AgLaOSe (P4/nmm, tetragonal) was studied in LDA, where its orientationally averaged effective hole mass (harmonic average) equals 0.440 m₀, its Voigt–Reuss–Hill shear modulus equals 41.14 GPa, its isotropic Young's modulus in the Voigt–Reuss–Hill (VRH) scheme equals 106.3 GPa, its C11 equals 166.6 GPa and its C12 equals 63.03 GPa.
The (11-20) surface of KLuO2 (P63/mmc) (5.0 Å film) was studied in HSE06, where its EA equals 1.13 eV.
A neutral Kr interstitial (Krᵢ) in NaPZn (P6₃/mmc, hexagonal) (calculated in a cell of 24 atoms) was studied in HSE06, where its theoretical largest eigenvalue gap in the neighborhood of the Fermi level equals 1.724 eV and its theoretical ε(lowest unoccupied) − ε(highest occupied) equals 1.724 eV.
Within SCAN+rVV10, CaSr₁₁ (P4/mmm, tetragonal) is found to have a density of states within about 0.4 eV of the Fermi energy of 1.229 states/eV per atom.
Within PET-OMAD-S (machine-learned potential), a neutral Li interstitial (Liᵢ) in ordered Sn₀.₅Si₃.₅C (Cm, monoclinic) (30-atom supercell, referenced to the pure elements) is found to have a defect formation energy of 0.02 eV.
Within HSE12s, substitutional Zr on the Ta site (Zr_Ta) in Al₂Ta (Pnma, orthorhombic) (1/8 substitution) is found to have a density of states within about 0.4 eV of the Fermi energy of 0.309 states/eV per atom.
The (010) facet of BeCdSe₂ (Pmc2₁, orthorhombic) (13.9 Å slab) was studied in r2SCAN+D3(BJ), where its E_vac − E_VBM equals 5.68 eV.
Within MACE-MPA-0 (machine-learned potential), Co₅Ga₄Mn (P4/mmm, tetragonal) is found to have a volume of 12.0 Å³ per atom.
Within HSE06, the (110) surface of Ba5AuAg4 (P4/mmm) (5.6 Å film) is found to have a theoretical energy band gap of 0.00 eV.
The (100) surface of Cu2InAlTe4 (I-4) (15.2 Å film) was studied in PET-OMat-S (machine-learned potential), where its surface energy equals 0.48 J m⁻².
Within rVV10, a sheet of PuI3 (Cmcm) (1 layer) is found to have an avg. NN distance rNN of 3.200 Å, a vertical distance between the top and bottom atoms of 4.991 Å, a lattice parameter a of 4.243 Å and a b-axis lattice constant of 10.04 Å.
Substitutional Rh on the Mg site (Rh_Mg) in wurtzite MgTe (1/18 substitution) was studied in PBEsol, where its substitutional energy equals 3.45 eV.
The (010) facet of B₄Zr₃ (Immm, orthorhombic) (8.8 Å slab) was studied in HSEsol, where its vacuum work function equals 4.17 eV.
A neutral H interstitial in Ti2Ir9Ni (P4/mmm) (48-atom cell, from the pure elements) was studied in LDA (remark: doubtful: it includes the strain energy of another functional's geometry), where its defect formation energy equals -0.37 eV.
Within PBEsol, substitutional As on the Se site (As_Se) (site 3 of 3) in a sheet of ordered InSe₀.₇₅S₀.₂₅ (1/12 substitution) is found to have a total spin magnetic moment of the cell of 1 Bohr magnetons and a maximum atom-resolved spin moment of 0.267 Bohr magnetons.
Within HSE06, substitutional Ga on the Co site (Ga_Co) in natrochalcite-type Co₂H₃Mo₂NaO₁₀ (1/4 substitution) (remark: doubtful: the cell isn't fully relaxed) is found to have a substitutional energy of 0.87 eV.
The (100) facet of CaCoGe₂Mn (I4̄m2, tetragonal) (7.9 Å slab) was studied in r2SCAN (remark: doubtful: it includes the strain energy of another functional's geometry), where its surface energy equals 1.43 J m⁻².
The (110) surface of HfTiNbPd (P4mm) (4.6 Å film) was studied in HSE06, where its density of states within about 0.2 eV of the Fermi energy equals 0.597 states/eV per atom.
The (100) facet of K₂MgSnTe₄ (I4̄2m, tetragonal) (8.6 Å slab) was studied in GW (G0W0 from r2SCAN), where its theoretical minimum direct band gap equals 3.617 eV.
L12 FePd3 (Pm-3m) was studied in HSE06, where its density of states within about 0.4 eV of the Fermi energy equals 0.359 states/eV per atom, its spin polarization near EF equals -36.08 % and its maximum atom-resolved spin moment equals 3.819 Bohr magnetons. When FePd3 (Pm-3m) is measured, the ordered moment is 2.7 μB (Cu3Au type, for Fe).
GaGe₂Sb (I4̄2d, tetragonal) was studied in PBEsol, where its density of states within about 0.4 eV of the Fermi energy equals 0.073 states/eV per atom, its Voigt–Reuss–Hill shear modulus equals 34.15 GPa, its isotropic Young's modulus in the Voigt–Reuss–Hill (VRH) scheme equals 85.10 GPa, its C11 equals 87.90 GPa, its C12 equals 40.50 GPa and its C13 equals 39.01 GPa.
Within SCAN+rVV10, substitutional Bi on the Sn site (Bi_Sn) in NbS₂Se₂Sn (P3̄m1, trigonal) (1/4 substitution) is found to have a density of states within about 0.4 eV of the Fermi energy of 0.370 states/eV per atom.
Within r2SCAN, the (010) facet of AlAu₂ (Cmc2₁, orthorhombic) (13.3 Å slab) is found to have a surface energy of 1.19 J m⁻².
Within PBEsol+U+SOC, a (10-10) film of GdPdSb (about 8 Å thick, with Pt for the outermost Pd) is found to have a density of states within about 0.2 eV of the Fermi energy of 0.402 states/eV per atom, a maximum atom-resolved spin moment of 6.947 Bohr magnetons and a largest orbital moment magnitude on any atom of 0.024 Bohr magnetons.